Computed values

Crystal	Symmetry	System	Functional	Calculated electronic band gap [eV]	observed
SnTe8WZr2	#156	-	r2SCAN	0.0	-
B6N5P	#146	-3.6% (0001) biaxial strain	HSE06@PBE	4.3	-
silver carbonate (Ag2CO3)	#12	-	HSE06@PBE	1.9	Ag2CO3 (monoclinic, P21/m): band gap 2.5 eV
CGePb2	#156	at p = 1 GPa	LDA	0.0	-
BaSrV2O6	P-6m2	spins ferromagnetic	r2SCAN	0.0	-
CsPbBr2I	P4/mmm	P4/mmm order	HSE06	1.9	-
ordered InP0.5Sb0.5	#115	-	PBE0	0.9	-
ordered In0.6Al0.4As0.4Sb0.6	#44	-3% uniaxial deformation along [001], cell otherwise fixed	r2SCAN	0.5	-
Al2C3Zr5	#166	-1.5% (0001) biaxial strain	vdW-DF-cx	0.0	-
SnGeSi2O8	Cmm2	-3% biaxial strain in the (001) plane, other dimensions held	r2SCAN	4.0	-
ScPb2BiO6	Imm2	-	RPBE	1.5	-
Al5InN6	#157	-	r2SCAN	3.6	-